{"formula": "Ba2BiInS5", "sg": "Cmc21", "xc": "r²SCAN+rVV10", "root mean square displacement (RMSD) of Ba along the crystallographic a axis at 298 K [angstrom]": 0.092, "b-axis RMS displacement of Ba at 298 K [angstrom]": 0.111, "u_rms of Ba along c at 298 K [angstrom]": 0.111, "root mean square displacement (RMSD) of Bi along the crystallographic a axis at 298 K [angstrom]": 0.101, "b-axis RMS displacement of Bi at 298 K [angstrom]": 0.101, "u_rms of Bi along c at 298 K [angstrom]": 0.107}
{"formula": "Cu2CdSiSe3S", "sg": "Cm", "xc": "GW (G0W0@r²SCAN)", "calculated smallest valence-to-conduction band separation at the same k-point [eV]": 1.72, "calculated band gap in the presence of spin-orbit coupling [eV]": 1.70, "calculated direct gap Eg,dir with spin-orbit coupling included [eV]": 1.70}
{"formula": "La3YO6", "sg": "R-3", "xc": "GW (G0W0@r²SCAN)", "calculated smallest valence-to-conduction band separation at the same k-point [eV]": 5.78, "calculated band gap in the presence of spin-orbit coupling [eV]": 5.77, "calculated direct gap Eg,dir with spin-orbit coupling included [eV]": 5.77}
{"formula": "SrNiAs", "sg": "P63/mmc", "xc": "r²SCAN", "visible light transmittance of a 10 nm film [%]": 49}
{"formula": "Ca3Au2In3", "sg": "P-62m", "xc": "r²SCAN", "principal component of the electric field gradient at the gold site [×10²¹ V/m²]": 30.4, "EFG asymmetry parameter η at the Au site": 0.00}
{"formula": "Zr6MnFe", "sg": "Amm2", "xc": "r²SCAN+SOC", "Mn orbital magnetic moment (spin quantization axis along c) [Bohr magnetons]": -0.006, "Fe orbital magnetic moment (spin quantization axis along c) [Bohr magnetons]": 0.041, "orbital moment μL of Mn for b-axis magnetisation [Bohr magnetons]": -0.003, "orbital moment μL of Fe for b-axis magnetisation [Bohr magnetons]": 0.032}
{"formula": "SrRh2O4", "sg": "I41", "xc": "r²SCAN", "DOS at the Fermi level [per eV per atom]": 0.32, "γ_bare [mJ/(mol K²)]": 5.32}
{"formula": "Cs3AgHg2Cl8", "sg": "P-3m1", "xc": "r²SCAN+rVV10", "principal component of the electric field gradient at the mercury site [×10²¹ V/m²]": -21.0, "EFG asymmetry parameter η at the Hg site": 0.00, "absolute value of eQV_zz/h at the mercury nucleus [MHz]": 197, "maximum mercury nuclear quadrupole resonance (NQR) frequency [MHz]": 98.4}
{"formula": "strontium yttrium oxide (SrY2O4)", "sg": "Fd-3m", "case": "vanadium dopant on an Y site, in the growth regime where the defect forms most readily", "xc": "r²SCAN with HSE06 band edges", "defect formation energy at the valence band maximum (q = +2) [eV]": -4.05, "defect formation energy at the valence band maximum (q = +1) [eV]": -1.83, "defect formation energy at the valence band maximum (q = 0) [eV]": 1.25, "defect formation energy at the valence band maximum (q = -1) [eV]": 5.37}
{"formula": "Sc2Ir5P2", "sg": "P4/mmm", "xc": "r²SCAN", "lowest plasmon frequency [eV]": 23.88, "width of the photon-energy range with hyperbolic dispersion [eV]": 0.00}
{"formula": "Ti2Ni2RhIrAl2", "sg": "P-4m2", "xc": "r²SCAN", "principal component of the electric field gradient at the iridium site [×10²¹ V/m²]": 0.66, "EFG asymmetry parameter η at the Ir site": 0.79, "absolute value of eQV_zz/h at the iridium nucleus [MHz]": 13.0, "maximum iridium nuclear quadrupole resonance (NQR) frequency [MHz]": 7.16}
{"formula": "Co4GaAl3", "sg": "Pmmm", "xc": "r²SCAN", "lowest plasmon frequency [eV]": 19.17, "width of the photon-energy range with hyperbolic dispersion [eV]": 0.00}
{"formula": "BaMnV2O8", "sg": "P-3", "xc": "r²SCAN+SOC", "anisotropy constant K [MJ/m³]": -0.021, "magnetic anisotropy ΔE [meV per magnetic atom]": -0.022}
{"formula": "Mn3Ni12Ga", "sg": "P4/mmm", "xc": "r²SCAN+SOC", "anisotropy constant K [MJ/m³]": -0.083, "magnetic anisotropy ΔE [meV per magnetic atom]": -0.0066}
{"formula": "PbFeBrCl4", "sg": "P-1", "xc": "r²SCAN+U+rVV10", "splitting between the top valence band and the next same-spin band [eV]": 0.03}
{"formula": "Lu5Si3 on GaN(0001)", "xc": "r²SCAN", "interface energy per unit area [J m⁻²]": -0.60}